At the r²SCAN level, Al-site Ru at the [001] symmetric tilt Σ5 (210) boundary in the L1₂ intermetallic Al<sub>3</sub>Sc (on an Al site at a distance of 2.9 Å from the grain boundary plane, 1 solute atom per 1.12 nm² of boundary) (remark: not checked against measurements) shows an impurity segregation energy with respect to a substitutional lattice site in bulk Al<sub>3</sub>Sc (negative if bound) of -0.40 eV.